First-principles data

r2SCAN+SOC run on WB [C2/c], Cl substituting for B, 1 in 14 (remark: doubtful: it includes the strain energy of another functional's geometry) finished: substitutional energy = 7.0 eV
MS0 run on Li2RaGeSe4 [I-42m], (100) surface, 3.5 Å film finished: conduction band minimum below the vacuum level = 3.5 eV
r2SCAN+SOC run on Ta2Mo5C3N4 [P-6m2] finished: formation enthalpy = -0.4 eV/atom
HSEsol run on (112̄0)-oriented rhombohedral Mg₄Ag₃Sn surface [R3̄m, #166], 9.5 Å thick layer (remark: doubtful) finished: electronic density of states near the Fermi level (within about 0.2 eV) = 0.307 states/eV per atom
r2SCAN+SOC run on tetragonal Cs₂Cd₂AsBi [P4mm, #99], neutral As-site vacancy, periodic cell with 24 atoms finished: electronic density of states near the Fermi level (within about 0.4 eV) = 0.173 states/eV per atom
GGA-PBEsol run on (1 0 0)-oriented tetragonal Sc₃Pd₂ surface [P4/mbm, #127], 10.9 Å thick layer finished: electron work function = 3.7 eV
HSE06 run on cubic BaSrZrTaO₆ [F4̄3m, #216] finished: calculated bandgap energy = 0.0 eV
HISS run on CaNi2O5 [Cmcm], Cu substituting for Ni, 25% Cu (remark: not the ground state; doubtful) finished: total magnetization of the cell = 7 Bohr magnetons
HSE06 run on orthorhombic SrCaAuSi₃ [Fmmm, #69], neutral Ca-site vacancy, periodic cell with 24 atoms finished: electronic density of states near the Fermi level (within about 0.4 eV) = 0.237 states/eV per atom
r²SCAN run on orthorhombic B₅N₃PAs [Imm2, #44] finished: calculated largest energy gap near the Fermi level = 0.714 eV, calculated gap between the highest occupied and lowest unoccupied levels = 0.714 eV
HISS+SOC run on orthorhombic Pb₄SnS₄Se [Imm2, #44] (remark: doubtful: the gap is so narrow that the bands may be inverted) finished: hole eff. mass (directional harmonic avg.) = 0.071 m₀
r²SCAN run on tetragonal Ba₂MgGe₂O₇ [P4̄2₁m, #113], B on the Ge site, 1/4 substitution finished: unit cell dimension a = 8.282 Å, lattice constant c = 5.494 Å, average distance from the impurity site to the 4 nearest atoms = 1.481 Å, relative variation of the volume per atom = -3.676 %
r2SCAN+rVV10 run on (1 1 0)-oriented cubic Rb₂NaCrF₆ surface [Fm3̄m, #225], 5.9 Å thick layer finished: largest on-site spin moment = 2.496 Bohr magnetons
optPBE-vdW run on Na5BrI4 [I4/mmm], (110) surface, 12.7 Å film (remark: doubtful: it includes the strain energy of another functional's geometry) finished: E_surf = 0.2 J/m^2
r2SCAN+rVV10 run on rhombohedral MgCoO₃ [R3̄, #148] finished: calculated bandgap energy = 0.0 eV
GGA-PBEsol run on V₂AlC MAX phase [P6₃/mmc, #194], Ge on the Al site, 1/8 substitution finished: electronic density of states near the Fermi level (within about 0.4 eV) = 0.542 states/eV per atom
r²SCAN run on tetragonal CaRuP [P4/nmm, #129] finished: electronic density of states near the Fermi level (within about 0.2 eV) = 0.629 states/eV per atom
LDA run on tetragonal Pt₅InBi [P4/mmm, #123], neutral Pt on the Bi site, periodic cell with 28 atoms finished: electronic density of states near the Fermi level (within about 0.4 eV) = 0.633 states/eV per atom
r²SCAN run on tetragonal Ta₂Mo₃ [P4/mmm, #123] finished: unit cell dimension a = 3.201 Å, lattice constant c = 16.05 Å
GGA-PBEsol run on orthorhombic BaCaMnTe₃ [Cmcm, #63], Bi on the Te site (6-fold site), 1/18 substitution (remark: not the ground state) finished: substitutional energy = 1.8 eV
PET-OMAD-S (machine-learned potential) run on Y2Ga4ScAlN8 [Amm2] finished: formation enthalpy = -1.0 eV/atom
PET-OMat-S (machine-learned potential) run on trigonal Zn₈S₅SeTe₂ [P3m1, #156], neutral Se on the S site (site 2 of 5), 48-atom supercell, referenced to the pure elements finished: ΔEf = 0.1 eV
r²SCAN run on (1 0 0)-oriented tetragonal CdZn₄S₃Se₂ surface [I4̄m2, #119], 7.8 Å thick layer finished: E_surf = 0.4 J/m^2
optB86b-vdW run on (1 0 0)-oriented orthorhombic CaMgGe surface [Pnma, #62], 18.5 Å thick layer finished: conduction band minimum below the vacuum level = 2.3 eV